* YPt3Ge (space group P4mm): r²SCAN+rVV10 calculated density 13.50 g cm⁻³, energy relative to competing phases 11 meV/atom, cohesive energy 6.32 eV/atom, total density of states (TDOS) at E_F 0.42 per eV per atom
* Cu2ZnSiSeS3 (space group Cm): r²SCAN+rVV10 calculated density 4.46 g cm⁻³, energy relative to competing phases 9 meV/atom, cohesive energy 3.95 eV/atom
* Hg2In2Te (space group R-3m): r²SCAN+rVV10 calculated density 8.98 g cm⁻³, energy relative to competing phases 19 meV/atom, cohesive energy 2.02 eV/atom, total density of states (TDOS) at E_F 0.29 per eV per atom
* Sr3Rh8B6 (space group Fmmm): DFT (r2SCAN) calculated density 8.04 g cm⁻³, energy relative to competing phases -2 meV/atom, cohesive energy 5.68 eV/atom, total density of states (TDOS) at E_F 0.27 per eV per atom
* K2PdP2 (space group Cmcm): r²SCAN+rVV10 calculated density 3.19 g cm⁻³, energy relative to competing phases -64 meV/atom, cohesive energy 3.30 eV/atom [lab value: density 3.142 g/cm³ (K2PdAs2 type, X-ray)]
* Au2Ga3 (space group P-3m1): r²SCAN+rVV10 calculated density 10.76 g cm⁻³, cohesive energy 3.46 eV/atom, total density of states (TDOS) at E_F 0.331 per eV per atom
* AgZn2AlSe4 (space group I-42m): r²SCAN+rVV10 calculated density 5.17 g cm⁻³, energy relative to competing phases 10 meV/atom, cohesive energy 3.39 eV/atom
* Th2SiS (space group R-3m): DFT (r2SCAN) calculated density 8.45 g cm⁻³, cohesive energy 6.29 eV/atom, total density of states (TDOS) at E_F 0.621 per eV per atom